BaAg2SiSe4 (I-42m, No. 121); DFT (r2SCAN); formation energy from the elements: -0.93 eV/atom
Cs2SnF3Br (I4mm); GAM (remark: doubtful: it includes the strain energy of another functional's geometry); formation energy from the elements: -2.34 eV/atom
ScZn2Si (P4/mmm, No. 123); TPSS; formation energy from the elements: -0.41 eV/atom
SrZn2Ag3 (P6/mmm, No. 191); hybrid DFT (HSE06) (remark: doubtful: it includes the strain energy of another functional's geometry); formation energy from the elements: -0.21 eV/atom
Ba2AuN (R3m); DFT (PBEsol); formation energy from the elements: -0.55 eV/atom
Mg2HgZnTe4 (Pmm2); r2SCAN+D3(BJ) (remark: doubtful: it includes the strain energy of another functional's geometry); formation energy from the elements: -0.67 eV/atom
Na6OTe2 (Fm-3m, No. 225); SevenNet-l3i5 (machine-learned potential); formation energy from the elements: -1.00 eV/atom
CaAl2O4 (P6_322, No. 182); hybrid DFT (HSE06); formation energy from the elements: -3.03 eV/atom; vs measured: CaAl2O4 (P21/c): formation enthalpy -2327 kJ/mol (298 K)
Li5H4F (C2/m, No. 12); DFT (LDA) (remark: doubtful: it includes the strain energy of another functional's geometry); formation energy from the elements: -1.14 eV/atom
TaW4Nb (Cmm2); PBEsol+SOC (remark: doubtful: it includes the strain energy of another functional's geometry); formation energy from the elements: -0.02 eV/atom
BaLa2Mn (R3m); DFT (PBEsol); formation energy from the elements: 0.36 eV/atom
SnSiP2 (I-42d, No. 122); vdW-DF2; formation energy from the elements: 0.04 eV/atom